DFT results

Within RPBE, ruthenium segregated at the Mo(110)∥Si-terminated 3C-SiC(111) coincidence interface (Γ = 1/0.84 atoms/nm², 6:5 interface supercell, twisted by 19.5°, SiC lattice strained 2.3% and 0.2%) (remark: the same calculation in r2SCAN missed its lab check; an idealized interface, with no sites tried inside the SiC; includes a transfer of charge that parted faces wouldn't have) is found to have a Rice-Wang embrittlement energy per solute atom, signed negative for embrittlers and positive for cohesion enhancers, solute ending up on the SiC fracture surface of 0.04 eV.
cobalt on W sites in the tetragonal WSi₂(110) / Ti-terminated TiN(111) coincidence interface (Γ = 1/0.71 atoms/nm², 4:9 interface supercell, twisted by 0.2°, TiN lattice strained 1.2% and 0.4%) was studied in r²SCAN (remark: this method missed its lab check; an idealized interface, with no sites tried inside the TiN; the conductor would break within itself first), where its Rice-Wang embrittlement energy per solute atom, signed negative for embrittlers and positive for cohesion enhancers, solute ending up on the WSi₂ fracture surface equals -0.63 eV and its solute-induced change in the work of separation per unit area, with the solute left on the WSi₂ fracture surface equals -0.14 J/m2.
Within r²SCAN, fcc Cu Σ3(112)[11̄0] symmetrical tilt grain boundary with W solute (areal solute density 1/0.63 nm⁻²) (remark: only its sign was checked against measurements) is found to have a Rice-Wang embrittlement energy per solute atom, signed negative for embrittlers and positive for cohesion enhancers, solute at its lowest-energy site on either fracture surface of 0.13 eV and a change in ideal work of separation per area, solute in its most stable free-surface site on either side of 0.03 J/m2.
Ti substituting for Mo at the coincidence interface of tetragonal MoSi2(110) with β-Si3N4(0001) (one solute atom per 0.53 nm², matched at 3:1 surface cells, rotated by 29.9°, Si3N4 strained by 3.1% and 2.8%) was studied in RPBE (remark: the same calculation in r2SCAN missed its lab check; an idealized interface, with no sites tried inside the Si3N4; the fracture surfaces are metastable), where its Rice-Wang embrittlement energy per solute atom, signed negative for embrittlers and positive for cohesion enhancers, solute ending up on the MoSi₂ fracture surface equals -0.34 eV.